Simulation summary

Calculations on AlGaAs2 [P3m1] with PET-OMAD-S (machine-learned potential) yield a Hill-averaged shear modulus GH of 35.61 GPa, an isotropic Young's modulus in the Voigt–Reuss–Hill (VRH) scheme of 90.91 GPa, an elastic stiffness coefficient c11 of 119.6 GPa, an elastic stiffness coefficient c12 of 50.61 GPa, an elastic stiffness coefficient c13 of 31.90 GPa and an elastic stiffness coefficient c33 of 142.4 GPa.
With PET-OMat-S (machine-learned potential), we obtain for Al2InP3 [P3m1] a Hill-averaged shear modulus GH of 40.21 GPa, an isotropic Young's modulus in the Voigt–Reuss–Hill (VRH) scheme of 102.1 GPa, an elastic stiffness coefficient c11 of 132.7 GPa, an elastic stiffness coefficient c12 of 46.53 GPa, an elastic stiffness coefficient c13 of 38.92 GPa and an elastic stiffness coefficient c33 of 148.7 GPa.
Calculations on Si3P4 [P63/m] with PET-OMat-S (machine-learned potential) yield a Hill-averaged shear modulus GH of 30.81 GPa, an isotropic Young's modulus in the Voigt–Reuss–Hill (VRH) scheme of 81.41 GPa, an elastic stiffness coefficient c11 of 113.7 GPa, an elastic stiffness coefficient c12 of 64.52 GPa, an elastic stiffness coefficient c13 of 49.41 GPa and an elastic stiffness coefficient c33 of 129.5 GPa.
Calculations on SnAl2ZnO6 [P-3m1] with PBE+D3(BJ) (remark: doubtful) yield a Hill-averaged shear modulus GH of 53.94 GPa, an isotropic Young's modulus in the Voigt–Reuss–Hill (VRH) scheme of 135.0 GPa, an elastic stiffness coefficient c11 of 281.7 GPa, an elastic stiffness coefficient c12 of 111.2 GPa, an elastic stiffness coefficient c13 of 52.73 GPa and an elastic stiffness coefficient c33 of 63.55 GPa.
Calculations on NiPdCoFe [Pmmm] with EAM (force field) yield a Hill-averaged shear modulus GH of 52.62 GPa and an isotropic Young's modulus in the Voigt–Reuss–Hill (VRH) scheme of 141.8 GPa.
Calculations on ZnGeN2 [R3m] with DFT-PBE yield a Hill-averaged shear modulus GH of 73.46 GPa, an isotropic Young's modulus in the Voigt–Reuss–Hill (VRH) scheme of 187.8 GPa, an elastic stiffness coefficient c11 of 253.9 GPa, an elastic stiffness coefficient c12 of 103.5 GPa, an elastic stiffness coefficient c13 of 67.55 GPa and an elastic stiffness coefficient c33 of 285.6 GPa.
Calculations on WTiBi2O8 [C2] with PET-MAD-S 1.6 (machine-learned potential) yield a Hill-averaged shear modulus GH of 46.77 GPa, an isotropic Young's modulus in the Voigt–Reuss–Hill (VRH) scheme of 123.2 GPa, a Poisson's ratio (Voigt–Reuss–Hill average) of 0.317, a longitudinal wave velocity of the polycrystalline aggregate of 4.560 km s⁻¹, a transverse wave speed cT in a polycrystalline solid of 2.363 km s⁻¹ and an elastic Debye temperature θD of 336.2 K.
With DFT-PBEsol, we obtain for Ge3SSe2 [Immm] a Hill-averaged shear modulus GH of 50.29 GPa, an isotropic Young's modulus in the Voigt–Reuss–Hill (VRH) scheme of 121.0 GPa, a Poisson's ratio (Voigt–Reuss–Hill average) of 0.203, a longitudinal wave velocity of the polycrystalline aggregate of 4.970 km s⁻¹, a transverse wave speed cT in a polycrystalline solid of 3.034 km s⁻¹ and an elastic Debye temperature θD of 363.5 K.